{"compound": "rhombohedral Bi2ZnMnO6", "space_group": "#146", "system": "300 K", "method": "r²SCAN+U", "lattice contribution to the thermal conductivity along a within one grain of size 100 nm [W/(m K)]": 2.1, "intragrain lattice thermal conductivity along b for a grain size of 100 nm [W/(m K)]": 2.1, "c-axis κph within one 100 nm crystallite [W/(m K)]": 1.9}
{"compound": "MgHgSe2", "space_group": "Pmn21", "system": "at 300 K", "method": "r²SCAN+rVV10", "lattice contribution to the thermal conductivity along a within one grain of size 100 nm [W/(m K)]": 0.99, "intragrain lattice thermal conductivity along b for a grain size of 100 nm [W/(m K)]": 0.36, "c-axis κph within one 100 nm crystallite [W/(m K)]": 0.54}
{"compound": "monoclinic KPrSiS4", "space_group": "#4", "system": "300 K", "method": "r²SCAN+rVV10", "lattice contribution to the thermal conductivity along a within one grain of size 100 nm [W/(m K)]": 0.80, "intragrain lattice thermal conductivity along b for a grain size of 100 nm [W/(m K)]": 0.98, "c-axis κph within one 100 nm crystallite [W/(m K)]": 0.53}
{"compound": "BaNbO2N", "space_group": "P4mm", "system": "at 300 K", "method": "DFT-r2SCAN", "lattice contribution to the thermal conductivity along a within one grain of size 100 nm [W/(m K)]": 7.9, "intragrain lattice thermal conductivity along b for a grain size of 100 nm [W/(m K)]": 7.9, "c-axis κph within one 100 nm crystallite [W/(m K)]": 4.5}
{"compound": "triclinic NbS2Br2", "space_group": "#2", "system": "600 K", "method": "r²SCAN+rVV10", "lattice contribution to the thermal conductivity along a within one grain of size 100 nm [W/(m K)]": 2.8, "intragrain lattice thermal conductivity along b for a grain size of 100 nm [W/(m K)]": 2.8, "c-axis κph within one 100 nm crystallite [W/(m K)]": 0.75}
{"compound": "Ca2PtO4", "space_group": "Pbam", "system": "at 300 K", "method": "DFT-r2SCAN", "lattice contribution to the thermal conductivity along a within one grain of size 100 nm [W/(m K)]": 5.8, "intragrain lattice thermal conductivity along b for a grain size of 100 nm [W/(m K)]": 5.2, "c-axis κph within one 100 nm crystallite [W/(m K)]": 19}
{"compound": "monoclinic InGa2CrS6", "space_group": "#15", "system": "300 K", "method": "DFT-r2SCAN", "lattice contribution to the thermal conductivity along a within one grain of size 100 nm [W/(m K)]": 1.1, "intragrain lattice thermal conductivity along b for a grain size of 100 nm [W/(m K)]": 1.1, "c-axis κph within one 100 nm crystallite [W/(m K)]": 1.5}
{"compound": "tetragonal YBiV2O8", "space_group": "#119", "system": "600 K", "method": "DFT-r2SCAN", "lattice contribution to the thermal conductivity along a within one grain of size 100 nm [W/(m K)]": 1.5, "intragrain lattice thermal conductivity along b for a grain size of 100 nm [W/(m K)]": 1.5, "c-axis κph within one 100 nm crystallite [W/(m K)]": 2.1}
{"compound": "Ba2MnSi2O7", "space_group": "P-421m", "system": "at 300 K", "method": "r²SCAN+U", "lattice contribution to the thermal conductivity along a within one grain of size 100 nm [W/(m K)]": 1.8, "intragrain lattice thermal conductivity along b for a grain size of 100 nm [W/(m K)]": 1.8, "c-axis κph within one 100 nm crystallite [W/(m K)]": 1.5}
{"compound": "monoclinic Be2Ge2As3P", "space_group": "#5", "system": "600 K", "method": "DFT-r2SCAN", "lattice contribution to the thermal conductivity along a within one grain of size 100 nm [W/(m K)]": 8.0, "intragrain lattice thermal conductivity along b for a grain size of 100 nm [W/(m K)]": 8.3, "c-axis κph within one 100 nm crystallite [W/(m K)]": 8.3}
{"compound": "hexagonal SrZnOTe", "space_group": "#186", "system": "300 K", "method": "DFT-r2SCAN", "lattice contribution to the thermal conductivity along a within one grain of size 100 nm [W/(m K)]": 4.1, "intragrain lattice thermal conductivity along b for a grain size of 100 nm [W/(m K)]": 4.1, "c-axis κph within one 100 nm crystallite [W/(m K)]": 1.6}
{"compound": "trigonal ordered Mg0.5Cd0.5S", "space_group": "#156", "system": "300 K", "method": "DFT-r2SCAN", "lattice contribution to the thermal conductivity along a within one grain of size 100 nm [W/(m K)]": 8.6, "intragrain lattice thermal conductivity along b for a grain size of 100 nm [W/(m K)]": 8.6, "c-axis κph within one 100 nm crystallite [W/(m K)]": 4.0}
{"compound": "Ba2Se3S", "space_group": "P1", "system": "at 300 K", "method": "r²SCAN+rVV10", "lattice contribution to the thermal conductivity along a within one grain of size 100 nm [W/(m K)]": 1.3, "intragrain lattice thermal conductivity along b for a grain size of 100 nm [W/(m K)]": 1.2, "c-axis κph within one 100 nm crystallite [W/(m K)]": 1.4}
{"compound": "YInS3", "space_group": "P21/m", "system": "at 300 K", "method": "r²SCAN+rVV10", "lattice contribution to the thermal conductivity along a within one grain of size 100 nm [W/(m K)]": 0.77, "intragrain lattice thermal conductivity along b for a grain size of 100 nm [W/(m K)]": 1.6, "c-axis κph within one 100 nm crystallite [W/(m K)]": 0.93}
{"compound": "orthorhombic CuAsS2", "space_group": "#62", "system": "300 K", "method": "r²SCAN+rVV10", "lattice contribution to the thermal conductivity along a within one grain of size 100 nm [W/(m K)]": 2.1, "intragrain lattice thermal conductivity along b for a grain size of 100 nm [W/(m K)]": 2.8, "c-axis κph within one 100 nm crystallite [W/(m K)]": 1.0}
{"compound": "rhombohedral CrGeSe3", "space_group": "#148", "system": "300 K", "method": "r²SCAN+rVV10", "lattice contribution to the thermal conductivity along a within one grain of size 100 nm [W/(m K)]": 8.4, "intragrain lattice thermal conductivity along b for a grain size of 100 nm [W/(m K)]": 8.4, "c-axis κph within one 100 nm crystallite [W/(m K)]": 0.81}
{"compound": "orthorhombic Sr3MnN3", "space_group": "#63", "system": "300 K", "method": "DFT-r2SCAN", "lattice contribution to the thermal conductivity along a within one grain of size 100 nm [W/(m K)]": 2.4, "intragrain lattice thermal conductivity along b for a grain size of 100 nm [W/(m K)]": 2.5, "c-axis κph within one 100 nm crystallite [W/(m K)]": 3.2}
{"compound": "alpha-lithium aluminum oxide", "space_group": "#166", "system": "300 K", "method": "DFT-r2SCAN", "lattice contribution to the thermal conductivity along a within one grain of size 100 nm [W/(m K)]": 24, "intragrain lattice thermal conductivity along b for a grain size of 100 nm [W/(m K)]": 24, "c-axis κph within one 100 nm crystallite [W/(m K)]": 7.7}
{"compound": "orthorhombic yttrium oxyorthogermanate", "space_group": "#62", "system": "300 K", "method": "DFT-r2SCAN", "lattice contribution to the thermal conductivity along a within one grain of size 100 nm [W/(m K)]": 3.9, "intragrain lattice thermal conductivity along b for a grain size of 100 nm [W/(m K)]": 7.2, "c-axis κph within one 100 nm crystallite [W/(m K)]": 3.5}
{"compound": "orthorhombic BaYCuS3", "space_group": "#63", "system": "600 K", "method": "DFT-r2SCAN", "lattice contribution to the thermal conductivity along a within one grain of size 100 nm [W/(m K)]": 1.4, "intragrain lattice thermal conductivity along b for a grain size of 100 nm [W/(m K)]": 0.66, "c-axis κph within one 100 nm crystallite [W/(m K)]": 1.0}
{"compound": "orthorhombic gadolinium orthoferrite", "space_group": "#62", "system": "300 K", "method": "r²SCAN+U", "lattice contribution to the thermal conductivity along a within one grain of size 100 nm [W/(m K)]": 3.5, "intragrain lattice thermal conductivity along b for a grain size of 100 nm [W/(m K)]": 3.8, "c-axis κph within one 100 nm crystallite [W/(m K)]": 3.7}
{"compound": "Mn2(HPO3)F2", "space_group": "Pnma", "system": "at 300 K", "method": "r²SCAN+U", "lattice contribution to the thermal conductivity along a within one grain of size 100 nm [W/(m K)]": 2.7, "intragrain lattice thermal conductivity along b for a grain size of 100 nm [W/(m K)]": 2.9, "c-axis κph within one 100 nm crystallite [W/(m K)]": 2.3}
{"compound": "Sr3CdPtO6", "space_group": "R-3c", "system": "at 300 K", "method": "DFT-r2SCAN", "lattice contribution to the thermal conductivity along a within one grain of size 100 nm [W/(m K)]": 2.7, "intragrain lattice thermal conductivity along b for a grain size of 100 nm [W/(m K)]": 2.7, "c-axis κph within one 100 nm crystallite [W/(m K)]": 4.3}
{"compound": "monoclinic Tl2MnHf2Se6", "space_group": "#12", "system": "300 K", "method": "r²SCAN+rVV10", "lattice contribution to the thermal conductivity along a within one grain of size 100 nm [W/(m K)]": 0.75, "intragrain lattice thermal conductivity along b for a grain size of 100 nm [W/(m K)]": 0.62, "c-axis κph within one 100 nm crystallite [W/(m K)]": 0.51}